First-principles data

Q: What does r²SCAN+rVV10//rev-vdW-DF2 give for the reaction SiHI* → SiH* + I* on Si-terminated Mo5Si3(110) (remark: not checked against measurements)?
A: The energy of reaction with all species adsorbed separately is -0.71 eV.

Task: estimate the HSE06 ΔSCF on r²SCAN+rVV10 geometries result for a surface Zn atom (bonded to H and 3 O; 1.2 Å below the adsorbate-free surface's top heavy atom) beside reacted trisilylamine (split into H8NSi3 (on O and Zn) and H (on Zn)) on (0001)-oriented wurtzite-phase ZnO, surface-hydroxylated to 5.6 bridging OH groups/nm² (θ = 0.92 nm⁻²) (remark: its lab check passed, but had no case like this; the slab has an unscreened polarization field; the slab's own field lowers the top's lines by roughly 0.2 eV against the substrate's; other products may be lower).
Answer: ΔBE(Zn 2p3/2) vs. the substrate peak -0.04 eV

Q: What does r²SCAN+rVV10 give for one triplet O2 molecule in a-SnO₂ (at one cell's bottleneck, in a ring of 5 Sn and 5 O atoms, centred 1.64 Å from the nearest atom of the undisturbed glass, closest contact O to O 2.04 Å) (remark: not checked against measurements; a learned potential made the glass; the search can miss sites where the gas takes an electron or reacts; the gas is partly an ion, which semilocal DFT favours; some of the gas's spin passes to the glass; a lower path may be missing)?
A: The activation energy of permeability (peak of the lowest-barrier path across the glass, gas-phase reference) is 3.67 eV, the migration barrier from the lowest-energy site to the highest saddle point on the most favorable path through the glass is 2.68 eV and the zero-point energy correction to the permeation barrier is 0.06 eV.

Q: What does RPBE//rev-vdW-DF2 give for AlH(CH₃)₂F* → Al(CH₃)₂F* + H* on Al/Ru-terminated RuAl(110) (remark: this method puts whole depositions too far uphill)?
A: The energy of reaction with all species adsorbed separately is -0.63 eV.

Task: estimate the binary-encounter-Bethe (BEB) theory on Hartree-Fock orbitals with an ωB97M-V threshold result for gaseous AlMe2(vinyl) (name: dimethyl(vinyl)aluminium) (remark: not checked against measurements).
Answer: total cross section for ionization by electron impact at 10 eV 0.0304 Å² and total cross section for ionization by electron impact at 12 eV 0.781 Å²

Q: What does RPBE at r²SCAN's lattice give for the N_O–N_O complex in cubic In₂O₃ (charge +1, C2 symmetry, local vibrational mode: the only one, mainly a stretch of N-N) (remark: its lab check passed, but had no case like this)?
A: The harmonic vibrational frequency is 986 cm-1.

Q: What does r2SCAN meta-GGA give for N replacing O, plus added H, near the interface of an amorphous HfO₂ layer on amorphous In₂O₃ (0.6 Å into the a-In₂O₃ from interface 1) (remark: one site in one model; one charge is only metastable; the glass itself may hold the carrier; the passivant doesn't stay bonded at the defect; includes a wider rearrangement of the stack; the same calculation in HSE06 missed its lab check)?
A: The thermodynamic transition level ε(+3/+2) relative to the valence band maximum of amorphous In₂O₃ is 1.14 eV.

Q: What does transition-state theory with Eckart tunneling on ωB97M-V//ωB97X-D3(BJ) give for the homogeneous gas reaction in which Mo(C₆H₆)(CO)₂ oxidatively adds H₂O to afford MoH(C₆H₆)(OH)(CO)₂ (remark: this method missed its lab check on rates; may be far slower at low pressure)?
A: The log10 of the ratio of reaction rate to collision rate at 100 °C in the high-pressure limit is -9.9, the log10 of the ratio of reaction rate to collision rate at 200 °C in the high-pressure limit is -8.7, the log10 of the ratio of reaction rate to collision rate at 300 °C in the high-pressure limit is -7.9 and the log10 of the ratio of reaction rate to collision rate at 400 °C in the high-pressure limit is -7.3.

Task: estimate the rev-vdW-DF2 result for vanadium on In's site in free-standing monolayer InSe.
Answer: equilibrium charge state at midgap 0.00 e

Q: What does RPBE give for the fcc Cu Σ5(310)[001] symmetric tilt grain boundary with substitutional Ru (boundary decorated with one Ru atom per 0.20 nm², elongated along its normal at 0 K with the cross-section held fixed, bicrystal cell of 40 sites, smallest width 3.6 Å, interboundary distance 12 Å) (remark: not checked against measurements)?
A: The theoretical tensile strength change compared with the solute-free boundary is 10.3 %.

Task: estimate the rev-vdW-DF2 result for the band of the bend of OH bonded to Al and Hf (the higher in wavenumber of 2 such; one mode per cell) at the reacting site after the step O-H* + HfCl4 → O-HfCl3* + HCl on (1-102)-oriented α-Al₂O₃ with a hydroxylated surface (4.1 terminal and 4.1 bridging OH sites/nm²) (simulation cell of 1.2 nm²) (remark: such values missed their lab check in r2SCAN+rVV10; the product may have lower forms).
Answer: harmonic frequency 954 cm-1

Task: estimate the HSE06 hybrid DFT result for Os_Ge in rutile GeO₂ (energetically preferred configuration in each charge state) (remark: the spin is unsure; not checked against measurements).
Answer: charge-state +1 relaxation volume, Fermi level pinned to the valence band edge 5.2 Å3 and defect relaxation volume in charge state +1 at EF = E_CBM 13.7 Å3

Task: estimate the DFT (PBEsol) result for the band of the symmetric Mo-O stretch of O bonded to Mo and Ti (one mode per cell) at the reacting site after the step MoO2Cl* → MoO2* + Cl* (earlier: MoO2Cl2 dissociates at its bond to Cl) on bare anatase TiO2(101) (1.2 nm² cell) (remark: the product may have lower forms).
Answer: avg. bond length (stretching bonds) 1.801 Å

Q: What does binary-encounter-Bethe (BEB) theory on G0W0 levels//ωB97X-D3(BJ) give for gaseous CHFBr (name: bromofluoromethyl radical) (remark: this method missed its lab check)?
A: The maximum total electron-impact ionization cross section is 7.30 Å².

Q: What does r2SCAN meta-GGA give for a Ga atom (bonded to 4 O; 1.76 Å from the defect) at an O vacancy (charge +2; the missing O was bonded to 1 Ga and 3 Zn; nearest metals Ga at 1.8 Å, Zn at 2.2 Å, Zn at 2.3 Å, Zn at 2.3 Å and Zn at 3.1 Å) in amorphous Ga-Zn mixed oxide with a molar Ga-to-Zn ratio of 1:2 (remark: such values missed their lab check; a learned potential made the glass)?
A: The quadrupole interaction constant C_Q of the ⁷¹Ga nucleus is 22.3 MHz and the electric-field-gradient (EFG) asymmetry η is 0.47.

Q: What does harmonic transition-state theory on rev-vdW-DF2 give for the reaction Si2H6* → 2 SiH3* on Si-terminated IrSi(011) (axes b < a < c) precovered with 5.1 F per nm² (1.57 nm² cell) (remark: this method missed its lab check on clean surfaces' barriers; any barrier to entering the layer is left out; only an estimate, as no saddle converged; further bonds break past the saddle)?
A: The log10 of the reactive sticking probability at 300 °C, assuming no blocking by the layer is -2.7.